With HSE06, we obtain for interstitial C near the interface of SiO2 on 4H-SiC(11-20) (2.5 Å into the amorphous SiO2 from interface 2, bonded to 2 O + 1 Si at charge +2, bonded to 2 O + 1 Si at charge -2) (remark: one site in one model; one charge is only metastable; includes a wider rearrangement of the stack; its rebonding leaves an atom further out short of a bond; the defect moves or rebonds away from this site; not converged with the cell's size; this method missed its lab check) a position of the +2/+1 charge transition level relative to the valence-band maximum of 4H-SiC of -0.29 eV, a +2/+1 charge-transition level with respect to the 4H-SiC CBM, positive below it of 3.42 eV, an E_t − E_v (+2/+1), a-SiO2 of 1.87 eV and a CTL (+2/+1) depth below the a-SiO2 CBM of 5.60 eV.